Formula	Space group	System	Theory	Remark	Substitutional energy [eV]
MgZnO2	P3m1	F substituting for O (site 6 of 6), 1 in 18	SevenNet-l3i5 (machine-learned potential)	-	-0.12
intermetallic Ti2MnOs	Fm-3m	point defect Zn(Mn), 1 of 8 replaced	PET-OMat-S (machine-learned potential)	-	-0.05
CHf2N2Ti	I4mm	point defect W(Ti), 1 of 5 replaced	GGA-PBE	doubtful: it includes the strain energy of another functional's geometry	3.02
AsBr3Y2	P4/mmm	point defect Sn(As), 1 of 4 replaced	PET-MAD-S 1.6 (machine-learned potential)	-	1.75
RbAu3Se2	P-3m1	Bi substituting for Se, 1 in 12	GGA-PBE	doubtful	1.80
PbSnSeTe	R3m	In substituting for Sn, 1 in 7	GGA-PBE	doubtful: the cells may differ in a second way, such as a distortion that only some of them made, so their differences needn't come from the stated change	0.13
YRu3B2 (yttrium ruthenium boride)	Cmmm	point defect Zr(Y), doped at 1 in 6, biaxially strained by -1.6% in the (10-10) plane	PET-OMAD-S (machine-learned potential)	-	0.09
Hf2TiNb3N6 (hafnium titanium niobium nitride)	P3m1	point defect S(N) (site 1 of 6), 1 of 24 replaced	PET-OMAD-S (machine-learned potential)	-	2.92
SiGe	R-3m	As substituting for Ge, under -1% of biaxial strain in the (0001) plane ({111} on the underlying cubic axes), 1 in 14	GGA-PBEsol	-	0.42
MgS2SeZn2	P3m1	point defect As(Se), biaxially strained by +1.5% in the ordered crystal's own (0001) plane, 1 out of 4	PET-OMat-S+D3(BJ) (machine-learned potential)	-	2.03
ordered In0.6Ga0.4P0.6As0.4	Cm	point defect Pb(In) (site 2 of 3), 1 of 9 replaced	MACE-MPA-0 (machine-learned potential)	-	1.22
intermetallic FeCoPd2	Pmmm	point defect Ga(Fe), 1 of 8 replaced	r2SCAN meta-GGA	doubtful: it includes the strain energy of another functional's geometry	-1.04
ordered Ge1.5Si1.5N4	R-3m	point defect Sb(Si) (6-fold site), 1 of 6 replaced	GGA-PBEsol	doubtful	5.32
CHfN2Ti2	Imm2	point defect Zr(Ti) (site 2 of 2), 1 of 10 replaced	PET-MAD-S 1.6 (machine-learned potential)	-	0.14
MnBi2Se4 (manganese bismuth selenide)	P-1	point defect Sn(Bi) (7-fold site), 1 of 8 replaced	MACE-MPA-0 (machine-learned potential)	not the ground state	-0.28
cubic gallium arsenide	-	point defect Ge(Ga), 1 of 16 replaced	GGA-PBEsol	doubtful	1.31
CdSnS3 (cadmium tin sulfide)	R-3	point defect In(Cd), 1 of 6 replaced	GGA-PBE	-	0.17
ordered Cd0.5Zn0.5O	P3m1	point defect P(O) (next to 4 Zn), 1 of 16 replaced	GGA-PBEsol	-	4.13
HfTi2N3 (hafnium titanium nitride)	P-3m1	point defect F(N) (next to 6 Ti), 1 of 12 replaced	r2SCAN+rVV10+SOC	-	-0.15
tetragonal strontium hafnate	-	point defect P(O) (6-fold site), 1 of 18 replaced	DFT-LDA	doubtful: it includes the strain energy of another functional's geometry	8.38
TaSnS3Se	Pm	Sb substituting for Sn, 1 in 4	PET-OMAD-S (machine-learned potential)	doubtful: it includes the strain energy of another functional's geometry	0.41
HfNb3C4 (hafnium niobium carbide)	R-3m	point defect Ti(Hf), 1 of 4 replaced	MACE-MPA-0 (machine-learned potential)	-	0.34
Be2YN2Br	P-6m2	Te substituting for Br, 1 in 4	LAK	doubtful: it includes the strain energy of another functional's geometry	1.90
SSe3TaW	P3m1	point defect Cl(S), 1 of 4 replaced	PBE+D3(BJ)	-	-0.40
Ge2Si	Imma	Al substituting for Ge (next to 4 Ge), 1 in 20	GGA-PBE	doubtful: it includes the strain energy of another functional's geometry	0.43
HfZrC2	R-3m	B substituting for C, 1 in 14	GGA-PBE	doubtful: it includes the strain energy of another functional's geometry	1.16
lonsdaleite (carbon)	-	point defect N(C), 1 of 48 replaced	MACE-MPA-0 (machine-learned potential)	-	1.20
BrKO4	I41/a	point defect Ba(K), 1 of 4 replaced	PET-OMat-S (machine-learned potential)	-	-2.57
Hf2GaSb3 (hafnium gallium antimonide)	P-4m2	point defect Ge(Ga), 1 of 4 replaced	PET-MAD-S 1.6 (machine-learned potential)	-	0.15
CdHg2Te3	C2	Ga substituting for Hg, 1 in 8	rSCAN	doubtful: it includes the strain energy of another functional's geometry	0.43
BInP2	R3m	point defect Al(In), 1 of 7 replaced	PET-OMat-S (machine-learned potential)	-	-1.45
InAl2Sb3 (indium aluminum antimonide)	P1	point defect Sn(Al) (site 2 of 4), 1 of 8 replaced	PBE+D3(BJ)	doubtful: it includes the strain energy of another functional's geometry	0.75